Calculated properties

Task: estimate the HSE06 result for Mg$_{25}$Sn$_{2}$Te$_{27}$ [Imm2] (middle dopant pair).
Answer: energy of the pair relative to the two isolated defects -0.063 eV